compound & system & functional & remark & distance between the silicon solute and its closest aluminum neighbor [Å] & distance between the silicon solute and its closest nitrogen neighbor [Å] & Bader charge of the Si solute [e] & V_Voronoi of the Si solute [Å^3] \\
\hline
Si substituting for Sc at the coincidence interface of Al3Sc(111) with N-terminated TiN(111) & most stable site, one solute atom per 0.87 nm², matched at 1:4 surface cells, rotated by 0°, TiN strained by -3.4% and -3.4% & r2SCAN & an idealized interface, with no sites tried inside the TiN & 2.59 & 3.50 & -1.67 & 16.3 \\